First-principles data

Zr2CN (space group No. 141) by RPBE => E_ads(H) from RPBE 0.10 eV